Computed values

| formula | case | functional | remark | E_seg relative to the film center (negative favors segregation) [eV per N] |
|---|---|---|---|---|
| a free-standing (110) film of 6 cation layers cut from rutile (P42/mnm) TiO2 | 2×1 cell, bare, doped with 2 N for O and 1 O vacancy per 38 Å² cell, dopants in the outermost cation layer | LDA on r²SCAN+rVV10 geometries | the same calculation in r2SCAN+rVV10 missed its lab check | -0.443 |